Crystal  System  Theory  Remark  Co 2p3/2 core-level shift with respect to the substrate line [eV]
clean Co(0001)  surface Co atom (bonded to 9 Co, and to N of the adsorbate; 0.4 Å above the adsorbate-free surface's top heavy atom) beside intact adsorbed SiMe3(NMe2), θ = 1.19 nm⁻²  RPBE ΔSCF on r2SCAN+rVV10 geometries  its lab check passed, but had no case like this; about the mean of a spin-split line  -0.22
CoSi2(111) (bare, Si-Co-Si termination)  surface Co atom (bonded to 7 Si, and to S of the adsorbate; 0.6 Å below the adsorbate-free surface's top heavy atom) beside intact adsorbed SO2, θ = 0.91 nm⁻²  RPBE ΔSCF on r2SCAN+rVV10 geometries  its lab check passed, but had no case like this  0.14